Computed values

In5Sb4Bi [Imm2], (100) surface, 4.7 Å film / GGA-PBEsol / γ_surf 0.36 J/m^2
C11b NbSi2 [I4/mmm], neutral Si-on-Nb antisite, 27-atom cell, Si-rich / PET-OMAD-S (machine-learned potential) / E_f 1.71 eV
gallium aluminum oxide GaAlO3 [No. 161], (11-20)-oriented surface, 9.8 Å thin film / PBEsol+D3(BJ) / valence band maximum below the vacuum level 7.12 eV
titanium tin sulfide TiSn3S8 [No. 166], neutral sulfur vacancy (next to 3 Sn), 24-atom supercell, elemental reference states / PET-OMAD-S (machine-learned potential) / E_f 1.29 eV
B2NP [P3m1], neutral B vacancy (4-fold site), 36-atom cell, from the pure elements / MACE-MPA-0 (machine-learned potential) / E_f 0.75 eV
Ba2H6CoO6 [No. 14], neutral hydrogen vacancy (site 1 of 3), calculated in a cell of 30 atoms / GGA-PBE / computed widest band gap in the vicinity of the Fermi level 0.381 eV / computed occupied-unoccupied gap 0.215 eV
Tl4C2TeS [R3m] / PET-MAD-S 1.6 (machine-learned potential) / volume 25.1 Å³/atom
TiCrCN [No. 160], biaxially strained by +2% in the (0001) plane / GGA-PBE (remark: not the ground state) / N(E) within ~0.4 eV of E_F 0.529 states/eV per atom / spin polarization near E_F 37.71 % / maximum spin magnetic moment on a single atom 1.989 μB
ScVAl2 intermetallic [No. 47] / RPBE / N(E) within ~0.2 eV of E_F 0.819 states/eV per atom / Fermi velocity averaged over the Fermi surface 2.766 10⁵ m/s
Sn2S3Se [P1] / r2SCAN+D3(BJ) / volume 28.2 Å³/atom
ZrTiSi2 [P21/m], Al substituting for Si (next to 2 Si, 3 Ti and 4 Zr), 25% Al / r2SCAN+rVV10 / N(E) within ~0.4 eV of E_F 0.431 states/eV per atom
gallium sulfide GaS [No. 166], nanosheet, 1L nanosheet / PBE+D3(BJ) / formation energy per atom -0.68 eV per atom
CdSbS2Br [No. 12], neutral antimony vacancy, calculated in a cell of 30 atoms / GGA-PBE (remark: doubtful) / total magnetization of the cell 0.952 μB
magnesium hafnium boride MgHfB4 [No. 47], titanium on the hafnium site, 25% Ti doping / rSCAN / N(E) within ~0.4 eV of E_F 0.217 states/eV per atom
alpha-quartz SiO2 (0001), 11.0 Å thin film / PBE+D3 / EA 4.79 eV [expt.: SiO2 (phase not stated): electron affinity = 0.9 eV]
Ag2NiSn intermetallic [No. 129] / r²SCAN (remark: doubtful: it includes the strain energy of another functional's geometry) / formation energy per atom 0.03 eV per atom
FePtPd2Ni4 intermetallic [No. 99], aluminum on the platinum site, 1/4 substitution / PET-OMat-S (machine-learned potential) / substitution energy -1.58 eV
NiO [Fm-3m] / GGA-PBE (remark: not the ground state) / theoretical density 6.884 g/cm³ [expt.: density = 6.67 g/cm³ (bunsenite)]
SnGeSeTe (11-20) [No. 160], 4.2 Å thin film / GGA-PBEsol / EA 3.93 eV
Li3Cd [Fm-3m] / GGA-PBEsol / volume 17.7 Å³/atom
aluminum tantalum oxide AlTaO4 [No. 15], (010)-oriented surface, 15.0 Å thin film / GGA-PBEsol / EA 3.99 eV
yttrium titanium cadmium silicide Y3TiCd5Si6 [No. 157] / PET-OMat-S (machine-learned potential) / K_0 69 GPa
yttrium gold germanide YAuGe [No. 186], (11-20)-oriented surface, 4.5 Å thin film / GGA-PBE (remark: doubtful) / N(E) within ~0.2 eV of E_F 0.321 states/eV per atom
strontium titanium tin oxide Sr2TiSnO6 [No. 87], (100)-oriented surface, 8.5 Å thin film / GGA-PBEsol (remark: doubtful: it includes the strain energy of another functional's geometry) / γ_surf 1.23 J/m^2